Computed values

Within PBE+D3(BJ), Ag6GaSb (Pmm2) is found to have a DOS near E_F (about ±0.2 eV) of 0.277 states/eV per atom. Within GFN1-xTB (tight binding), corundum-type Ti2O3 (R-3c) (+0.5% biaxial strain in the (10-10) plane) is found to have a DOS near E_F (about ±0.2 eV) of 1.821 states/eV per atom, a strain energy per atom of 0.504 meV/atom and an avg. in-plane stress (+ = tension) of 1.067 GPa. Rb2Cu3S4 (Fmmm) was studied in rSCAN, where its DOS near E_F (about ±0.2 eV) equals 0.863 states/eV per atom. Within PBEsol, RuSi2 (Fm-3m) (at the lattice parameters of NiSi2) is found to have a DOS near E_F (about ±0.2 eV) of 0.610 states/eV per atom, an average band velocity magnitude at E_F of 6.447 10⁵ m/s, a single-crystal elastic constant C11 of 292.1 GPa, a single-crystal elastic constant C12 of 324.2 GPa and a single-crystal elastic constant C44 of -30.48 GPa. Within PBEsol, Cs (Im-3m) is found to have a DOS near E_F (about ±0.2 eV) of 1.282 states/eV per atom and an average band velocity magnitude at E_F of 5.325 10⁵ m/s. Within LDA+SOC, TaMoS2Se2 (P3m1) is found to have a DOS near E_F (about ±0.2 eV) of 0.409 states/eV per atom. BaSc2Zr (P-6m2) (on the lattice of BaY2Zr) was studied in PBE, where its DOS near E_F (about ±0.2 eV) equals 1.604 states/eV per atom. Within PBEsol, Ga2AsBi (P-4m2) (pressurized to 0.5 GPa) is found to have a DOS near E_F (about ±0.2 eV) of 0.410 states/eV per atom and an average band velocity magnitude at E_F of 10.16 10⁵ m/s. Within r²SCAN, Sc6FeTe2 (P-62m) is found to have a DOS near E_F (about ±0.2 eV) of 1.020 states/eV per atom. Within revPBE, rock-salt YTe (Fm-3m) is found to have a DOS near E_F (about ±0.2 eV) of 0.617 states/eV per atom, an average band velocity magnitude at E_F of 7.467 10⁵ m/s and a structural energy difference relative to the P-6m2 form of -8.01 meV/atom. Ti2InN MAX phase (+3% strain along [0001], no Poisson relaxation) was studied in r²SCAN, where its DOS near E_F (about ±0.2 eV) equals 0.508 states/eV per atom, its strain energy per atom equals 9.716 meV/atom and its stress along the uniaxial loading direction (positive for tension) equals 7.181 GPa. Within r²SCAN, AuZnGa (F-43m) is found to have a DOS near E_F (about ±0.2 eV) of 0.321 states/eV per atom, an average band velocity magnitude at E_F of 12.61 10⁵ m/s, a Voigt–Reuss–Hill shear modulus of 10.72 GPa, an isotropic Young's modulus in the Voigt–Reuss–Hill (VRH) scheme of 31.02 GPa, a single-crystal elastic constant C11 of 104.3 GPa and a single-crystal elastic constant C12 of 92.66 GPa.